DFT results

compound & method & remark & result \\
\hline
R-3 CaPtF6(12-32) on Pnnm PtO2(010) & r²SCAN+rVV10 & - & work of separation W$_{sep}$ 0.55 J/m^2; shortest distance across the interface 2.04 Å; interface dipole -0.96 eV \\
Immm CsS(011) on Fd-3m MgAl2O4(110) & r²SCAN+rVV10 & - & work of separation W$_{sep}$ 0.54 J/m^2; shortest distance across the interface 2.44 Å; interface dipole -1.33 eV \\
Cmce P(010) on Fm-3m HoN(100) & r²SCAN+rVV10 & - & work of separation W$_{sep}$ 0.63 J/m^2; shortest distance across the interface 3.13 Å; interface dipole 0.74 eV \\
P-6m2 TaN(11-20) on Pnma NdBO3(101) & r²SCAN+rVV10 & this method failed a lab check: work of separation & work of separation W$_{sep}$ 1.73 J/m^2 \\
Nb$_{3}$Te$_{4}$(10$\bar{1}$0) deposited on Ba$_{3}$W$_{2}$O$_{9}$(11$\bar{2}$0) & r²SCAN+rVV10 & this method failed a lab check: work of separation & work of separation W$_{sep}$ 0.74 J/m^2 \\
rhombohedral GeTe(11$\bar{2}$0) deposited on InP(100) & r²SCAN+rVV10 & - & work of separation W$_{sep}$ 0.96 J/m^2; shortest distance across the interface 2.36 Å; interface dipole 0.39 eV \\
P63/mmc Mg(0001) on Fm-3m ScAs(100) & r²SCAN+rVV10 & - & work of separation W$_{sep}$ 1.11 J/m^2; shortest distance across the interface 2.76 Å; contact potential difference -0.49 eV \\
Gd$_{2}$BiO$_{2}$(001) deposited on Cu$_{2}$HgSiTe$_{4}$(001) & r²SCAN+rVV10 & this method failed a lab check: work of separation & work of separation W$_{sep}$ 2.36 J/m^2 \\